Formula  Symmetry  System  Method  Remark  Log10 of the vacancies per host atom needed to trap half of the S (100 °C)  Log10 of the vacancies per host atom needed to trap half of the S (400 °C)  Log10 of the vacancies per host atom needed to trap half of the S (800 °C)
cubic nickel monoaluminide (NiAl)  Pm-3m  sulfur trapped by the nickel vacancy  r²SCAN  not checked against measurements  -36.7  -20.4  -12.8
orthorhombic titanium disilicide (TiSi2)  Fddd  sulfur trapped by the titanium vacancy  PBEsol on rescaled r2SCAN geometries  not checked against measurements  -36.8  -20.8  -13.3
cubic cobalt monoaluminide (CoAl)  Pm-3m  sulfur trapped by the cobalt vacancy  r2SCAN+rVV10 on rescaled r2SCAN geometries  not checked against measurements; run without spin, though r2SCAN would give the crystal moments; the small cell strains the interstitial, raising its energy  -51.2  -28.5  -18.0
cubic wolfram (W)  Im-3m  S–vacancy complex  r²SCAN  not checked against measurements  -96.0  -53.8  -34.3
cubic ruthenium monosilicide (RuSi)  Pm-3m  sulfur trapped by the ruthenium vacancy  r2SCAN+rVV10 on rescaled r2SCAN geometries  not checked against measurements; the small cell strains the interstitial, raising its energy  -50.5  -28.3  -18.1